First-principles data

r2SCAN+rVV10 predicts that ordered ZrTe$_{0.5}$Se$_{1.5}$ in #12 has an electron affinity E$_{EA}$ of the free-standing monolayer of 5.06 eV, an out-of-plane distance between a layer's outermost nuclei of 3.82 angstrom, a lattice strain on going from bulk to free-standing monolayer of 0.0 %, a bulk interlayer spacing of 6.40 angstrom and a nearest atom-pair distance across the interlayer gap of 3.76 angstrom.